Calculated properties

Pb₂Fe₂OS₂F₂ in I4/mmm by r2SCAN meta-GGA → volume 16 Å³/atom
TiTa2C2 in Immm by HSE06 hybrid DFT → lowest zone-center optical phonon frequency (negative if imaginary) 154.1 cm^-1
Pd₄CuGaAs in P4/mmm by SevenNet-0 (machine-learned potential) → lowest zone-center optical phonon frequency (negative if imaginary) 65.54 cm^-1
Ca2CdZn2Te5 in I-4m2 by HSE06 hybrid DFT → K_0 36 GPa
Ba₂Zn in C2/m by r2SCAN+D3(BJ) → average DOS within approximately ±0.4 eV of the Fermi level 0.920 states/eV per atom
RbScC₂S₆ in R-3 by MACE-MPA-0 (machine-learned potential) (remark: doubtful: it relaxed to a cell whose proportions differ from the given one's by over 8%) → K_0 27 GPa
rhombohedral perovskite LaCuO₃ by vdW-DF → ΔH_f -2.2 eV per atom
Pb₅SnSe₃Te₃ in P3m1 by DFT (PBEsol) → polycrystalline shear modulus in the Voigt-Reuss-Hill approximation 28.65 GPa, isotropic Young's modulus in the Voigt–Reuss–Hill (VRH) scheme 71.92 GPa, elastic tensor component C11 85.57 GPa, elastic tensor component C12 23.29 GPa, elastic tensor component C13 38.19 GPa
Al₃PSb₂ in Imm2, +4.5% biaxial strain in the (001) plane, other dimensions held by PBEsol+D3 → energy relative to the unstrained structure 43.15 meV per atom, mean in-plane stress (negative in compression) 5.379 GPa
ScAsS in P4/nmm by vdW-DF3-opt2 → ΔH_f -1.5 eV per atom
Zr2AuZn in Cmmm by rev-vdW-DF2 → average DOS within approximately ±0.2 eV of the Fermi level 0.884 states/eV per atom, mean Fermi velocity ⟨v_F⟩ 4.620 10⁵ m/s
PbCrF6 in R-3m by DFT (PBEsol) → average DOS within approximately ±0.2 eV of the Fermi level 0.788 states/eV per atom, spin polarisation of the electronic states near the Fermi level 100 %, polycrystalline shear modulus in the Voigt-Reuss-Hill approximation 18.65 GPa, isotropic Young's modulus in the Voigt–Reuss–Hill (VRH) scheme 51.23 GPa, elastic tensor component C11 86.36 GPa, elastic tensor component C12 60.63 GPa
Hf2Pt2S2Te5Se in Cm by DFT (PBEsol) → volume 24 Å³/atom
Cd₃Zn₃S₄Se₂ in P3m1 by HSE06 hybrid DFT → volume 24 Å³/atom
HfGeO₄ in Pmn2₁ by PET-OMat-S (machine-learned potential) → lowest zone-center optical phonon frequency (negative if imaginary) 89.51 cm^-1, mean phonon thermal conductivity κ_ph at a temperature of 300 K 10.31 W/(m·K), mean κ_lat of the monoisotopic crystal at room temperature 10.41 W/(m·K)
ordered InI₀.₅Br₀.₅ in P-1 by r2SCAN+D3(BJ) (remark: doubtful: it relaxed to a cell whose proportions differ from the given one's by over 8%; without LO-TO splitting) → highest-frequency Γ mode without LO–TO splitting 215 cm^-1